Simulation summary

| Crystal | Symmetry | Functional | Remark | Energy relative to the composition-weighted average of LaSn₃ and LaPb₃ in their Pm3̄m forms [meV/atom] |
|---|---|---|---|---|
| La-Sn-Pb compound LaSn₂Pb | P4/mmm | vdW-DF | doubtful: it includes the strain energy of another functional's geometry | 3.394 |